First-principles data

compound  system  functional  remark  result
the reaction SiCH3* + H* → CH4* + Si* on Si-terminated TiSi(210) (axes b < c < a)  -  optB88-vdW//rev-vdW-DF2  not checked against measurements  reaction energy (each species adsorbed separately) -0.17 eV
a-In-Ga-O (cation ratio In:Ga = 1:2)  O atom (bonded to 2 In and 2 Ga; 3.91 Å from the defect) at an O vacancy holding one H (charge +1; as H on metal; the missing O was bonded to 1 In and 2 Ga; nearest metals Ga at 1.9 Å, Ga at 2.0 Å, In at 2.3 Å, In at 3.3 Å and Ga at 3.5 Å)  DFT-r2SCAN  not checked against measurements; a learned potential made the glass; without the cell's charged background, about 0.2 eV higher per unit of positive charge; with the core hole its sign may differ  initial-state O 1s binding-energy shift (relative to its element's mean in the defect-free film) -0.25 eV; initial-state O 1s binding-energy shift (relative to the same atom without the defect) 0.15 eV